First-principles data

Na2LiSbO4 (space group P-6m2) | PBEsol (remark: doubtful) | elastic constant C11: 101.4 GPa | elastic constant C12: 104.5 GPa | elastic constant C13: 30.15 GPa | elastic constant C33: 66.73 GPa | elastic constant C44: 34.65 GPa
(110) zircon-type LuPO4 surface, thickness t = 7.2 Å | PET-OMat-S+D3(BJ) (machine-learned potential) | surface energy: 1.2 J/m²